Calculated properties

| crystal | space group | case | functional | result |
|---|---|---|---|---|
| Y₂C₃N₆ | #12 | Se incorporated on the N sublattice (site 3 of 3), 1 in 18 | HSE06 | calculated maximum gap around the Fermi energy 1.810 eV; calculated energy separation between the highest filled and lowest empty states 1.810 eV; net spin magnetisation per cell 1 Bohr magnetons; maximum spin magnetic moment on a single atom 0.122 Bohr magnetons |
| Sn4Ge4SeTe7 | P1 | neutral Se-on-Te antisite (site 3 of 7), 32-atom cell | HISS | calculated maximum gap around the Fermi energy 0.610 eV; calculated energy separation between the highest filled and lowest empty states 0.610 eV |